Simulation summary

compound	space group	functional	excess enthalpy over a mechanical mixture of P4/mmm TaRu3Si2 and P4/mmm TaIr3Si2 [meV/atom]
Ta2Ir5RuSi4	I4/mmm	rev-vdW-DF2	-64.39